Crystal & Symmetry & Method & Result \\
\hline
Ba2YPaO6 & Fm-3m, #225 & r2SCAN & m*_DOS,e 42.20 mₑ; vertical energy gap from the conduction band edge to the next band up 0.53 eV; m*_DOS,h 12.65 mₑ; minimum eigenvalue of the hole effective-mass tensor 1.07 mₑ; largest principal effective mass of holes 1.07 mₑ; splitting between the top two valence bands at the VBM 0.05 eV \\
HfPI & Pmmn, #59 & r2SCAN+D4 & m*_DOS,e 4.11 mₑ; minimum energy separation to the next conduction band for states near the CBM 0.00 eV; effective electron mass mn* in the direction of lowest mass 0.66 mₑ; maximum directional electron effective mass 2.96 mₑ; vertical energy gap from the conduction band edge to the next band up 1.13 eV; m*_DOS,h 0.29 mₑ \\